{"formula": "Ba3SiI2 (010)", "sg": "Fddd", "case": "film thickness 6.9 Å", "xc": "PBEsol", "surface energy [J/m²]": 0.3}
{"formula": "VZnGa2", "sg": "I-4m2", "case": "(100) surface, 3.6 Å film", "xc": "HSE06", "remark": "doubtful: it includes the strain energy of another functional's geometry", "surface energy [J/m²]": 1.7}
{"formula": "Sr2ScBiO6", "sg": "P21/c", "case": "(010) surface, 5.8 Å film", "xc": "PBEsol", "surface energy [J/m²]": 1.1}
{"formula": "Al6Ni (10-11)", "sg": "R-3", "case": "film thickness 13.8 Å", "xc": "r2SCAN+rVV10", "surface energy [J/m²]": 1.3}
{"formula": "Sr3SiCl2 (010)", "sg": "Immm", "case": "film thickness 13.2 Å", "xc": "PET-MAD-S 1.6 (machine-learned potential)", "surface energy [J/m²]": 0.2}
{"formula": "Al2NiTa (110)", "sg": "P4/mmm", "case": "film thickness 10.0 Å", "xc": "SevenNet-l3i5 (machine-learned potential)", "surface energy [J/m²]": 1.8}
{"formula": "CuUC2 (100)", "sg": "P4/nmm", "case": "film thickness 3.5 Å", "xc": "PBEsol", "surface energy [J/m²]": 2.3}
{"formula": "Hf5Fe4Pd", "sg": "P4/mmm", "case": "(101) surface, 6.0 Å film", "xc": "PET-OMat-S (machine-learned potential)", "surface energy [J/m²]": 2.2}
{"formula": "Ga4Rh5Ti (110)", "sg": "P4/mmm", "case": "film thickness 8.3 Å", "xc": "HISS", "remark": "doubtful: it includes the strain energy of another functional's geometry", "surface energy [J/m²]": 1.8}
{"formula": "Na2SrO2", "sg": "P-3m1", "case": "(11-20) surface, 11.2 Å film", "xc": "rev-vdW-DF2", "remark": "doubtful: it includes the strain energy of another functional's geometry", "surface energy [J/m²]": 0.9}
{"formula": "InCuPtHf (110)", "sg": "F-43m", "case": "film thickness 4.6 Å", "xc": "PET-OMat-S (machine-learned potential)", "surface energy [J/m²]": 1.2}
{"formula": "Ca2Ge3O8 (110)", "sg": "C2/m", "case": "film thickness 5.1 Å", "xc": "r2SCAN+D3(BJ)-ATM", "surface energy [J/m²]": 1.0}
{"formula": "NiIr4Y5 (110)", "sg": "P4/mmm", "case": "film thickness 9.4 Å", "xc": "BLYP", "remark": "doubtful: it includes the strain energy of another functional's geometry", "surface energy [J/m²]": 1.0}
{"formula": "ZnCd2Te3 (100)", "sg": "C2", "case": "film thickness 13.5 Å", "xc": "PET-MAD-S 1.6 (machine-learned potential)", "surface energy [J/m²]": 0.3}
{"formula": "Mg4PtSi2", "sg": "R-3m", "case": "(11-20) surface, 8.8 Å film", "xc": "PBEsol", "surface energy [J/m²]": 1.0}
{"formula": "Cr5Al", "sg": "Cmmm", "case": "(100) surface, 8.2 Å film", "xc": "PBEsol", "remark": "doubtful", "surface energy [J/m²]": 3.0}
{"formula": "NiRb2Cl5 (100)", "sg": "I4mm", "case": "film thickness 10.5 Å", "xc": "PBEsol", "surface energy [J/m²]": 0.1}
{"formula": "AlMgCa (10-10)", "sg": "P-62m", "case": "film thickness 6.8 Å", "xc": "HSE03", "remark": "doubtful: it includes the strain energy of another functional's geometry", "surface energy [J/m²]": 0.9}
{"formula": "Lu2Au2Sn", "sg": "P42/mnm", "case": "(100) surface, 11.6 Å film", "xc": "r2SCAN", "surface energy [J/m²]": 1.4}
{"formula": "W2Pt4Ni3", "sg": "C2/m", "case": "(100) surface, 8.1 Å film", "xc": "PBEsol", "surface energy [J/m²]": 3.2}
{"formula": "Mo2Ta6Hf (001)", "sg": "C2/m", "case": "film thickness 9.4 Å", "xc": "HSE06", "remark": "doubtful: it includes the strain energy of another functional's geometry", "surface energy [J/m²]": 2.7}
{"formula": "InAgAu2 (100)", "sg": "I-4m2", "case": "film thickness 8.2 Å", "xc": "PBEsol", "surface energy [J/m²]": 1.1}
{"formula": "MnIrCoAl", "sg": "F-43m", "case": "(110) surface, 4.1 Å film", "xc": "SevenNet-0 (machine-learned potential)", "surface energy [J/m²]": 2.0}
{"formula": "cadmium polonide (110)", "sg": "F-43m", "case": "film thickness 11.8 Å", "xc": "PBEsol", "surface energy [J/m²]": 0.2}
{"formula": "barytocalcite Ba0.5Ca0.5CO3 (010)", "case": "film thickness 5.2 Å", "xc": "MACE-MPA-0 (machine-learned potential)", "surface energy [J/m²]": 0.8}
{"formula": "AlCu5Ni2Pt2 (100)", "sg": "C2", "case": "film thickness 4.2 Å", "xc": "HISS", "remark": "doubtful: it includes the strain energy of another functional's geometry", "surface energy [J/m²]": 1.6}
{"formula": "IrZn2Ge", "sg": "P63/mmc", "case": "(0001) surface, 8.2 Å film", "xc": "MACE-MPA-0 (machine-learned potential)", "surface energy [J/m²]": 1.0}
{"formula": "CaPdAlSi2", "sg": "I-4m2", "case": "(100) surface, 8.1 Å film", "xc": "LDA", "remark": "doubtful: it includes the strain energy of another functional's geometry", "surface energy [J/m²]": 1.3}
{"formula": "NiZrGe (10-10)", "sg": "P63mc", "case": "film thickness 14.1 Å", "xc": "HSE06", "remark": "doubtful: it includes the strain energy of another functional's geometry", "surface energy [J/m²]": 2.4}
{"formula": "CaNiCN", "sg": "P4/nmm", "case": "(100) surface, 5.1 Å film", "xc": "TM", "remark": "doubtful: it includes the strain energy of another functional's geometry", "surface energy [J/m²]": 1.7}
{"formula": "Ta2Se3 (010)", "sg": "P21/m", "case": "film thickness 10.1 Å", "xc": "r2SCAN", "surface energy [J/m²]": 0.7}
{"formula": "AlFeRuTa (110)", "sg": "F-43m", "case": "film thickness 12.7 Å", "xc": "PBEsol", "surface energy [J/m²]": 3.0}